r2SCAN-D4//ωB97X-D3(BJ) run on gaseous RuH2Cl, name: chlorodihydridoruthenium (remark: not checked against measurements) finished: vertical photodetachment energy of the anion = 2.33 eV
PBEsol on r2SCAN+rVV10 geometries run on a shorted capacitor of polar (Pca21) Hf0.5Zr0.5O2 (111) between Ru(0001) electrodes, 6 cation planes thick, ordered alloy, hcp Ru strained to fit the film, abrupt single-domain model, polarization counted from cubic fluorite, with La in place of all the outermost cations and 1/2 O removed for each outermost cation at its top interface, polarized toward the top interface (remark: not checked against measurements) finished: out-of-plane electric field E_z inside the film (negative if antiparallel to P) = 2.9 MV/cm
r2SCAN ΔSCF run on Si2N2O (space group Cmc21), N on O's site next to N on O's site, charge 0, atom: N with 1 N at 1.57 Å and 2 Si at 1.74 Å, part of the defect (remark: such values missed their lab check) finished: N 1s BE shift vs. pristine crystal = 0.54 eV, initial-state component of the nitrogen 1s XPS chemical shift, referenced to the defect-free host = 0.86 eV, final-state contribution to the N 1s core-level shift relative to the perfect crystal = -0.32 eV
optB88-vdW//r2SCAN+rVV10 run on amorphous SiO₂ with 4.1×10¹⁴ OH/cm², reaction HCOOH → O2CH* + H* (by O-H scission, opening one of the surface's Si-O bonds), simulation cell cross-section 1.45 nm² (remark: not checked against measurements; one patch of a glass that a learned potential made; the slab has a lower form) finished: ΔE, separated reactants → adsorbed products, annealed surface = -1.08 eV
optB88-vdW//rev-vdW-DF2 run on Ir(111) surface step N₂H₄(a) → NH₂NH(a) + H(a) (1.9 MeCp/nm² preadsorbed), cell cross-section 1.61 nm^2 (remark: the same calculation in rev-vdW-DF2 missed its lab check on clean surfaces' barriers; any barrier to entering the layer is left out) finished: apparent activation barrier, referenced to the gas-phase reactant = -0.46 eV
rev-vdW-DF2 run on In in place of one Si atom 4.2 Å below the Ru/Si-terminated CsCl-type RuSi(110) surface (remark: this method missed its lab check on pure metals) finished: ΔE for host + InH₃(g) → host with In in place of one Si + 3/2 H₂(g) + Si(s) = 0.07 eV
LAK on r2SCAN geometries run on amorphous InGaZnO4 (cooled at 270 K/ps), O atom (bonded to 1 In, 1 Ga and 2 Zn; 3.59 Å from the defect) at an O vacancy (charge +2; the missing O was bonded to 1 In and 2 Ga; nearest metals Ga at 2.1 Å, In at 2.2 Å, Ga at 2.4 Å, Zn at 3.0 Å and Ga at 3.0 Å) (remark: such values missed their lab check; a learned potential made the glass; includes a lasting rearrangement of the glass) finished: NQCC C_Q for ¹⁷O = -2.75 MHz
DD-PBE0 on HSE06 geometries run on wurtzite AlN (space group P63mc), O on N's site next to a vacancy of N, charge +1, spin 1/2, about Cs symmetry, nucleus: N with 4 Al at 1.87 to 1.90 Å, 3.68 Å from the atom with the most spin, mean of 2 alike finished: isotropic ¹⁴N hfcc = 8.29 MHz, nitrogen-14 anisotropic hyperfine parameter (A∥ − a)/2 = 1.20 MHz, ¹⁴N quadrupole coupling constant e²qQ/h = 0.23 MHz, integrated spin magnetization in the atom's Voronoi volume = 0.025 electrons
r2SCAN+rVV10 run on indium phosphide, Ta_In defect finished: Bader charge of the Ta atom in charge state +2 = 1.74 e, Bader charge of the Ta atom in charge state +1 = 1.61 e, Bader charge of the Ta atom in charge state 0 = 1.44 e
optB88-vdW//rev-vdW-DF2 run on O loss from adsorbed MoO(OH)Cl₂ to give Mo(OH)Cl₂* and O* on β-Mo₂N(001) with Mo/N termination (remark: this method puts whole depositions too far uphill) finished: ΔE_r (each adsorbed species calculated separately) = 0.99 eV
r2SCAN+rVV10 run on a free-standing (110) film of 6 cation layers cut from tetragonal (P42/nmc) Hf0.5Zr0.5O2, indexed on a 3.6 × 3.6 × 5.2 Å cell, Hf and Zr in alternate planes, with 1 NH3 taken up on each face per 26 Å² cell (remark: not checked against measurements; it may have no barrier to the lower form; only metastable) finished: surface stress f_xx (x along the 5.06 Å cell edge, tensile > 0) = -1.22 N/m, surface stress in the in-plane direction orthogonal to the 5.06 Å edge of the surface cell (positive values tensile) = 0.01 N/m, absolute shear surface stress along the 5.06 Å lattice vector = 0.00 N/m
RPBE ΔSCF on r2SCAN+rVV10 geometries run on clean NiAl(110), O atom (bonded to C, and to Al of the surface; one of 2 alike) of intact adsorbed Mo(CO)6, adsorbed at an areal density of 1.08/nm² (remark: not checked against measurements; at best metastable, as a reacted form is lower) finished: O 1s XPS chemical shift (work function of the adsorbate-free surface added) from O bound to C in gas-phase molybdenum hexacarbonyl = -3.32 eV